Calculated properties

Hf2ZrTiSe8 (space group P-42m) by revPBE → computed band-gap energy 0.25 eV
GeSiN2O (space group Cc), +1.5% biaxial strain in the (001) plane, other dimensions held by HSE06@PBE → computed band-gap energy 5.14 eV
YTaO4 (space group P-4m2) by HSE06@PBE → computed band-gap energy 4.39 eV [measured: YTaO4 (phase not stated): optical gap = 5.0 eV (luminescence excitation spectrum)]
Ti4GeC3 (space group P-43m) by HSE06 → computed band-gap energy 0.00 eV
In3PAsSb (space group Cm), +2.4% biaxial strain in the (100) plane by PBEsol → computed band-gap energy 0.00 eV
WS3 (space group P4/nmm) by r2SCAN → computed band-gap energy 0.00 eV
RbN3 (space group P4/mmm) by HSE06@PBE → computed band-gap energy 4.96 eV
Ba2CaWS6 (space group I4/m), -3% biaxial strain in the (001) plane by PBEsol (remark: doubtful: the gap is so narrow that the bands may be crossed or inverted) → computed band-gap energy 0.12 eV
SiGe (space group R-3m) by GW (G0W0 from PBEsol) → computed band-gap energy 0.93 eV [measured: Si0.5Ge0.5 (alloy, amorphous): optical gap = 1.45 eV (film, hydrogenated a-Si,Ge:H, about 50 at.% Ge, glow discharge, Tauc plot)]
Li2TaNbO6 (space group R-3), under 2 GPa pressure by PBE → computed band-gap energy 2.86 eV
ordered In0.375Ga0.625P (space group Pm) by vdW-DF-C09 → computed band-gap energy 1.12 eV
ordered GaP0.375As0.625 (space group R3m), in the unit cell of In8P3As5 by RPBE → computed band-gap energy 0.00 eV
Au2S3 (space group Fdd2) by PBE0@PBE (remark: doubtful: the step to a band edge, which was taken from another method's bands, may not hold here) → computed band-gap energy 1.44 eV
MgZnSe2 (space group R3m), +1% uniaxial strain along [11-20] by HSE06@PBE → computed band-gap energy 2.59 eV
Hf3W3C5 (space group Cm), ε_biax = +1.5% in the (001) plane by PBE → computed band-gap energy 0.00 eV
TiVO4 (space group P21/c) by vdW-DF-C09 → computed band-gap energy 0.00 eV
PbGeC2 (space group P-4m2), +2% uniaxial strain parallel to [110] by GW (G0W0 from LDA) → computed band-gap energy 0.75 eV
Hf3ZrSe8 (space group Amm2), -1.5% biaxial strain in the (001) plane by r2SCAN → computed band-gap energy 0.37 eV
BAl2PAs2 (space group Imm2) by HSE06@PBE → computed band-gap energy 1.29 eV
Sc2InGaN4 (space group P2/m) by B3LYP → computed band-gap energy 3.21 eV
Ga3Al3NSb5 (space group P3m1) by LDA → computed band-gap energy 0.00 eV
Ti8C5 (space group R-3m), +1.5% uniaxial strain along [0001], other dimensions held by RPBE → computed band-gap energy 0.00 eV
Sc2O2S (space group I4/mmm) by rSCAN → computed band-gap energy 2.14 eV
Hf2N2O (space group P2) by r2SCAN → computed band-gap energy 2.46 eV
WAl (space group P-6m2) by AM05 → computed band-gap energy 0.00 eV
TiV3O8 (space group C2/m), +1.5% shear strain between [100] and [010] by PBEsol → computed band-gap energy 0.00 eV
Ti2AlSn (space group P63/mmc) by rSCAN → computed band-gap energy 0.00 eV
LiGaVS4 (space group Imma), ε_biax = +3% in the (100) plane by PBE → computed band-gap energy 0.00 eV
Cs2CuScCl6 (space group P-3m1) by PBE0 → computed band-gap energy 4.36 eV
Na6PbO5 (space group I4mm) by PBE0@PBE → computed band-gap energy 3.18 eV
Sn2GeSeTe2 (space group P-3m1), ε_biax = -1.5% in the (10-10) plane by HSE06 → computed band-gap energy 0.00 eV
Ag2Te (space group I4/mmm) by WC → computed band-gap energy 0.00 eV [measured: Ag2Te (α, monoclinic, P21/c): band gap = 0.1 eV]